| crystal | space group | method | result |
|---|---|---|---|
| Ni9Ge2S2 | I-4m2, tetragonal | r²SCAN | reflectivity for light of wavelength 450 nm 54 %; reflectivity for light of wavelength 550 nm 64 %; reflectivity for light of wavelength 633 nm 68 %; reflectivity for light of wavelength 650 nm 68 % |
| K2MnV4O12 | P21/c | r²SCAN+U | average atomic basin volume of potassium from Bader analysis 19.4 Å3; average atomic basin volume of manganese from Bader analysis 9.4 Å3; average atomic basin volume of vanadium from Bader analysis 7.8 Å3; average atomic basin volume of oxygen from Bader analysis 17.6 Å3 |
| GdSiO | R-3m, rhombohedral | r²SCAN | density of states effective mass for electrons 1.3 m_0; conduction band effective density of states N_c at room temperature 3.8e+19 cm^-3; energy of the next same-spin conduction band above the lowest conduction band 0.03 eV; hole eff. mass 1.0 m_0; hole DOS effective mass 2.4 m_0; effective density of states in the valence band at room temperature 9.3e+19 cm^-3 |
| RbTlFeCl4 | P-1, triclinic | r²SCAN+U+rVV10 | total magnetic moment per atom 0.0 μ_B/atom |
| YCuAgSi2 | I-4m2, tetragonal | r²SCAN | C_abs/V of a small sphere in water (400–700 nm) 15 μm²/μm³; C_abs/V of a small sphere in water (700–1350 nm) 6.4 μm²/μm³ |
| CsLaMgSe3 | Cmcm, orthorhombic | HSE | computed band-gap energy 3.4 eV |
| Y8Cu | P-62m, hexagonal | r²SCAN | average Bader charge of Y 0.28 e; average Bader charge of Cu -2.25 e |
| YSc3Fe8 | R3m, rhombohedral | r²SCAN | yttrium 4d density of states at the Fermi energy per eV per yttrium atom 0.56; scandium 3d density of states at the Fermi energy per eV per scandium atom 0.78; iron 3d density of states at the Fermi energy per eV per iron atom 0.65 |
| NiGaSb | F-43m, cubic | r²SCAN | E_F-referenced center of mass of the occupied Sb 5s partial DOS -10.11 eV; 5p-projected electron count per Sb site in the occupied bands 3.3; E_F-referenced center of mass of the occupied Sb 5p partial DOS -4.34 eV |
| KGdSeS | R3m, rhombohedral | r²SCAN+rVV10 shifted to the HSE06 gap | direct optical absorption onset E_onset at 1 μm⁻¹ 3.47 eV; computed absorption onset relative to the band gap 0.56 eV; direct optical absorption onset E_onset at 10 μm⁻¹ 3.59 eV; α_dir(589 nm) 0.00 per μm; ideal solar cell efficiency η (thickness L = 0.5 μm, direct absorption) 1.2 % |
| Hf3Zr3MnTe2 | P-62m, hexagonal | r²SCAN | average atomic basin volume of hafnium from Bader analysis 19.4 Å3; average atomic basin volume of zirconium from Bader analysis 17.3 Å3; average atomic basin volume of manganese from Bader analysis 20.9 Å3; average atomic basin volume of tellurium from Bader analysis 29.5 Å3 |
| Nb4Pd4Pt3 | C2/m, monoclinic | r²SCAN | reflectivity for light of wavelength 450 nm 54 %; reflectivity for light of wavelength 550 nm 54 %; reflectivity for light of wavelength 633 nm 57 %; reflectivity for light of wavelength 650 nm 58 % |
| Li4IrO5 | P-1, triclinic | r²SCAN | total magnetic moment per atom 0.0 μ_B/atom |
| CsFeF3 | Cmmm | r²SCAN+U | average Bader charge of Cs 0.91 e; average Bader charge of Fe 1.60 e; average Bader charge of F -0.84 e |
| C16H20FNO2 | P1 | r²SCAN+rVV10 | first-neighbor distance r(C–H) 1.08 Å; first-neighbor distance r(C–O) 1.22 Å; distance between nearest carbon atoms 1.33 Å; first-neighbor distance r(C–N) 1.35 Å; first-neighbor distance r(C–F) 1.43 Å |
| Ru5RhGa6 | Immm, orthorhombic | r²SCAN | density of electronic states at ε_F 0.76 per eV per atom |
| Cs2U3TaO12 | C2/m, monoclinic | r²SCAN+U | average atomic basin volume of cesium from Bader analysis 40.7 Å3; average atomic basin volume of uranium from Bader analysis 14.7 Å3; average atomic basin volume of tantalum from Bader analysis 9.0 Å3; average atomic basin volume of oxygen from Bader analysis 16.5 Å3 |
| MnNiPdPt | Pmmm, orthorhombic | r²SCAN | elastic stiffness C44 115 GPa; elastic stiffness C55 116 GPa; elastic stiffness C66 119 GPa |
| La6CoPt2Br3 | C2/m | r²SCAN+rVV10 | mean atomic volume 30 Å³/atom |
| CuScTe2 | C2/m, monoclinic | r²SCAN+rVV10 | average Bader charge of Cu 0.21 e; average Bader charge of Sc 1.66 e; average Bader charge of Te -0.93 e |
| Y6RuRh5 | Cmmm, orthorhombic | r²SCAN | 4d-projected electron count per Y site in the occupied bands 2.0; E_F-referenced center of mass of the occupied Y 4d partial DOS -2.37 eV; 4d-projected electron count per Ru site in the occupied bands 7.5; E_F-referenced center of mass of the occupied Ru 4d partial DOS -1.67 eV; 4d-projected electron count per Rh site in the occupied bands 8.4; E_F-referenced center of mass of the occupied Rh 4d partial DOS -2.39 eV |
| PtIn7GeO8 | F-43m, cubic | r²SCAN | C_abs/V of a small sphere in water (400–700 nm) 7.7 μm²/μm³; C_abs/V of a small sphere in water (700–1350 nm) 0.68 μm²/μm³ |
| BaLaAgCl6 | P-31c, trigonal | HSE | computed minimum direct band gap 5.30 eV; computed fundamental gap including spin–orbit effects 5.27 eV; computed direct band gap with SOC 5.27 eV |
| MgScVO4 | C2/m, monoclinic | r²SCAN+U | magnitude of e²qQ/h at the V site 8.84 MHz; highest zero-field quadrupole resonance frequency of the V nuclei 1.69 MHz |
| MgZn6Ga2 | Immm, orthorhombic | r²SCAN | imaginary dielectric function ε_2 (interband only) at 0.5 eV 167; imaginary dielectric function ε_2 (interband only) at 0.75 eV 122; imaginary dielectric function ε_2 (interband only) at 1 eV 89; imaginary dielectric function ε_2 (interband only) at 1.25 eV 67; imaginary dielectric function ε_2 (interband only) at 1.5 eV 45; imaginary dielectric function ε_2 (interband only) at 2 eV 22 |
| As2TeSe2 | R3m, rhombohedral | r²SCAN+rVV10 | average atomic basin volume of arsenic from Bader analysis 18.5 Å3; average atomic basin volume of tellurium from Bader analysis 33.4 Å3; average atomic basin volume of selenium from Bader analysis 26.7 Å3 |
| Y5Ru4Ga | P4/mmm, tetragonal | r²SCAN | formation energy -0.4 eV atom⁻¹ |
| CoCr2Se4 | C2/m, monoclinic | r²SCAN | elastic stiffness C11 113 GPa; elastic stiffness C12 26.5 GPa; elastic stiffness C13 38.0 GPa; elastic stiffness C22 139 GPa; elastic stiffness C23 52.5 GPa; elastic stiffness C33 126 GPa |
| BaInF5 | C2/c, monoclinic | r²SCAN | m_h* normal to the bc plane 0.82 m_0; hole effective mass along the c axis 8.7 m_0; hole effective mass along [010] 19 m_0 |
| PaNI | R-3m, rhombohedral | r²SCAN+rVV10 | mean atomic volume 24 Å³/atom |
| Ba2OF2 | Ibam | r²SCAN | average Bader charge of Ba 1.60 e; average Bader charge of O -1.45 e; average Bader charge of F -0.87 e |
| MgZr3Co2 | P4/mmm, tetragonal | r²SCAN | ρλ along the worst axis 75.2 ×10⁻¹⁶ Ω m² |